First-principles data

MgZnSnO4 (Cm), F substituting for O (site 5 of 6), 1 in 16 by optB88-vdW (remark: doubtful: it includes the strain energy of another functional's geometry) => substitution energy -0.1 eV
monoclinic Cd5Hg3Se4Te4 (Pm), point defect Cl_Te (site 1 of 4), on 1 of 8 sublattice sites by PBEsol (remark: doubtful) => substitution energy -0.2 eV
rhombohedral Y2Sc2GaN5 (R3m), point defect Mn_Sc (site 2 of 2), on 1 of 6 sublattice sites by PBEsol (remark: doubtful) => substitution energy 4.2 eV
trigonal GeSb4S7 (P-3m1), point defect Ag_Ge, on 1 of 4 sublattice sites by PET-OMAD-S (machine-learned potential) (remark: doubtful: it includes the strain energy of another functional's geometry) => substitution energy 0.2 eV
V3B2 (P4/mbm), Pb substituting for V (6-fold site), 1 in 18 by r²SCAN+SOC => substitution energy 7.2 eV
In3Se4, point defect Pb_In (6-fold site) in a sheet, on 1 of 12 sublattice sites by SCAN+rVV10 (remark: doubtful: it includes the strain energy of another functional's geometry) => substitution energy 0.3 eV
KNaNb2O6 (Pm), Li substituting for K, 1 in 4 by HSE06 (remark: doubtful: it includes the strain energy of another functional's geometry) => substitution energy 0.0 eV
hexagonal ordered Mg2.5Zn0.5Ga (P63/mmc), point defect Li_Mg (4-fold site), on 1 of 30 sublattice sites by HSE06 (remark: doubtful) => substitution energy -0.2 eV
orthorhombic Ag2HgGeS2Se2 (Fmm2), point defect Cl_Se, on 1 of 8 sublattice sites by r²SCAN+SOC (remark: doubtful: it includes the strain energy of another functional's geometry) => substitution energy 0.0 eV
G-phase Ti6Ni7Al16, point defect Fe_Ni (site 1 of 2), on 1 of 7 sublattice sites by SevenNet-l3i5 (machine-learned potential) => substitution energy 0.4 eV
orthorhombic Nb3GaC (Cmcm), point defect Ti_Nb (14-fold site), on 1 of 18 sublattice sites by PET-OMat-S (machine-learned potential) => substitution energy -0.4 eV
Ba2RhAgN (P4/mmm), Mn substituting for Ag, 1 in 6 by GAM (remark: doubtful: it includes the strain energy of another functional's geometry) => substitution energy 1.4 eV